Computed values

- Ba3CaZn4Sn4 (No. 12): PBEsol (remark: doubtful: the cell and its end members may not have kept one structure) mixing enthalpy with respect to P63mc CaZnSn and P63mc BaZnSn 23.26 meV/atom
- BaCaZn2Sn2 (No. 8): SevenNet-l3i5 (machine-learned potential) (remark: doubtful: the cell and its end members may not have kept one structure) mixing enthalpy with respect to P63mc CaZnSn and P63mc BaZnSn -16.01 meV/atom